Calculated properties

## Rb (space group Fddd)
r²SCAN results
D_calc: 1.46 g/cm3
formation energy with respect to competing phases: 61 meV/atom
energy of cohesion: 0.69 eV per atom
electronic density of states at the Fermi level N(E_F): 0.89 per eV per atom
measured: Rb (Im-3m): cohesive energy = 80.9 kJ/mol (atomization energy); Rb (bc cubic, Im-3m): density = 1.53 g/cm³ (293 K)